Calculations on the GaNi$_{4}$Ta (100) surface [C2/m, #12] (6.4 Å film) with vdW-DF3-opt1 yield an electronic DOS in a window of about ±0.2 eV centered on the Fermi energy of 0.647 states/eV per atom.
With vdW-DF-C09, we obtain for MnPdAl2 [P4/mmm] an electronic DOS in a window of about ±0.2 eV centered on the Fermi energy of 0.447 states/eV per atom, an average v$_{F}$ of 4.370 10⁵ m/s, a spin polarization near E$_{F}$ of -44.64 % and a maximum site-projected spin moment of 2.097 μ_B.